hafnium chromium boride (Hf₂CrB₆) [P3̄1m], substitutional titanium on the hafnium site, sublattice concentration 1/6; HSE06; energy of substitution: -0.17 eV
Pt₃In₂ intermetallic [P6₃/mmc], substitutional gallium on the platinum site, sublattice concentration 1/24; SevenNet-l3i5 (machine-learned potential); energy of substitution: 0.19 eV
AgBr₄ClPb₂ [C2/m], substitutional tin on the lead site, sublattice concentration 1/6; SCAN+rVV10 (remark: doubtful: it includes the strain energy of another functional's geometry); energy of substitution: 0.61 eV
ordered LaP₀.₇₅Sb₀.₂₅ [Pmmm], substitutional carbon on the phosphorus site (site 2 of 2), sublattice concentration 1/12; HSE06 (remark: doubtful: it includes the strain energy of another functional's geometry); energy of substitution: 5.41 eV
ordered Sn₀.₁₂₅Ge₀.₇₅Si₀.₁₂₅ [Cm], substitutional antimony on the germanium site (site 4 of 12), sublattice concentration 1/36; r²SCAN; energy of substitution: 0.87 eV
ordered Sn₀.₂Ge₀.₈ [C2/m], substitutional indium on the tin site, sublattice concentration 1/6; HSE06 (remark: doubtful: it includes the strain energy of another functional's geometry); energy of substitution: -0.08 eV
hafnium niobium tungsten carbide (Hf₂Nb₂WC₅) [R3m], substitutional nitrogen on the carbon site (next to 3 Hf and 3 W), sublattice concentration 1/20; r2SCAN+D3(BJ)-ATM; energy of substitution: -1.33 eV
hafnium iridium arsenide (Hf₄IrAs) [P4/mcc], substitutional gallium on the arsenic site, sublattice concentration 1/4; PET-OMAD-S (machine-learned potential); energy of substitution: 0.56 eV